Simulation summary

rhombohedral Sb (R-3m), at 2 GPa | DFT (LDA) | direction-averaged ωp: 2.996 eV | intraband plasma energy for polarisation parallel to the basal plane: 3.400 eV | c-axis Drude plasma frequency: 1.951 eV | ⟨ρλ⟩ (orientational average): 59.71 10⁻¹⁶ Ω m² | product of resistivity and electron mean free path in the ab plane: 47.77 10⁻¹⁶ Ω m² | out-of-plane (c-axis) ρλ product: 119.4 10⁻¹⁶ Ω m²